* bare TiN(100) surface, Co atom (in C11H10Co2O5; bonded to 5 C and Co) of the adsorbed product of the step CCTBA → CO* + C11H10Co2O5* (CCTBA dissociates at its Co-C bond), surface coverage 0.86 nm⁻²: r2SCAN ΔSCF on r2SCAN+rVV10 geometries (remark: not checked against measurements; the product may have lower forms; less sure for a transition metal in a compound) initial-state part of the Co 2p3/2 shift (relative to Co bonded to 5 C and Co in gaseous CCTBA, after adding the adsorbate-free surface's work function) -2.28 eV